First-principles data

With HSE06 hybrid DFT, we obtain for a substitutional Al impurity (AlC) in carbon (C) (Fd3̄m) (in its lowest form at each charge) a (0/+) donor level above the valence band of 0.05 eV, a pressure derivative of the (+1/0) level position above the valence-band maximum of 0 meV/GPa and a pressure coefficient of the depth of the (+1/0) charge transition level below the conduction band edge of 5 meV/GPa.
With HSE06 hybrid DFT, we obtain for Mo in an interstitial position (Moᵢ) in aluminium antimonide (AlSb) (remark: a lower state may be missing; spin-orbit coupling matters here, and is left out; less sure for a partly filled d or f shell; a charge may not be stable; this method missed its lab check) a (+/2+) double donor level above the valence band of 0.07 eV and a (+/2+) double donor level below the conduction band of 1.68 eV.
Calculations on a vacancy–H defect pair (V_{Zn}–Hᵢ) in zinc monoxide (ZnO) (in its lowest form at each charge) with DD-r²SCAN (remark: not checked against measurements) yield a (−/0) acceptor level above the valence band of 1.16 eV, a pressure derivative of the (0/-1) level position above the valence-band maximum of -16 meV/GPa and a pressure coefficient of the depth of the (0/-1) charge transition level below the conduction band edge of 31 meV/GPa.
With DD-RSH-CAM, we obtain for a Si dopant on a Mo site (SiMo) in hexagonal molybdenum(IV) telluride (remark: a charge may not be stable) a (2−/−) double acceptor level above the valence band of 1.06 eV and a (2−/−) double acceptor level below the conduction band of 0.08 eV.
Calculations on an adatom of Sb on free-standing monolayer GaS with rev-vdW-DF2 (remark: such values missed their lab check) yield a (−/0) acceptor level above the valence band of 2.33 eV, a (−/0) acceptor level below the conduction band of 0.10 eV and an absolute (0/-1) transition level (vacuum level = 0) of -4.12 eV.
With DD-RSH-CAM, we obtain for a Cu dopant on a Ti site (CuTi) in anatase titanium(IV) oxide (remark: less sure for a partly filled d or f shell; this method missed its lab check) a (2+/3+) triple donor level above the valence band of 1.13 eV and a (2+/3+) triple donor level below the conduction band of 3.53 eV.
With rev-vdW-DF2, we obtain for Cl adatom on a freestanding GaSe monolayer (remark: such values missed their lab check) a (0/+) donor level above the valence band of 1.01 eV, a (0/+) donor level below the conduction band of 0.86 eV, an absolute (+1/0) transition level (vacuum level = 0) of -5.01 eV, a (−/0) acceptor level above the valence band of 1.04 eV, a (−/0) acceptor level below the conduction band of 0.82 eV and an absolute (0/-1) transition level (vacuum level = 0) of -4.98 eV.
With r²SCAN+rVV10, we obtain for (Fe_WV_Se) pair in suspended monolayer 2H-WSe₂ (remark: such values missed their lab check) a (2−/−) double acceptor level above the valence band of 2.01 eV, a (2−/−) double acceptor level below the conduction band of -0.30 eV and an absolute (-1/-2) transition level (vacuum level = 0) of -3.34 eV.
With HSE06 hybrid DFT, we obtain for a Fe dopant on a Si site (FeSi) in 4H-carborundum (in its lowest form at each charge) (remark: not checked against measurements) a (−/0) acceptor level above the valence band of 0.96 eV, a pressure derivative of the (0/-1) level position above the valence-band maximum of 9 meV/GPa and a pressure coefficient of the depth of the (0/-1) charge transition level below the conduction band edge of -7 meV/GPa.
With DD-r²SCAN, we obtain for H in an interstitial position (Hᵢ) in alpha-quartz silicon(IV) oxide (net spin 1 μB at charge 0 and 0 μB at charge -1) (remark: one charge is never the lowest (negative U)) a (−/0) acceptor level above the valence band of 6.59 eV and a (−/0) acceptor level below the conduction band of 3.99 eV.
Calculations on an adatom of Hf on free-standing monolayer 1T-SnS2 with HSE06 hybrid DFT (remark: such values missed their lab check) yield a (+/2+) double donor level above the valence band of 1.34 eV, a (+/2+) double donor level below the conduction band of 1.18 eV and an absolute (+2/+1) transition level (vacuum level = 0) of -6.10 eV.
Calculations on a Si dopant on an As site (SiAs) in monoclinic diarsenic triselenide (P2₁/c) (on the 4e site with 3 Se neighbours at a mean 2.42 Å) with HSE06 hybrid DFT (remark: not checked against measurements) yield a (−/+) transition level above the valence band of 1.26 eV and a (−/+) transition level below the conduction band of 0.80 eV.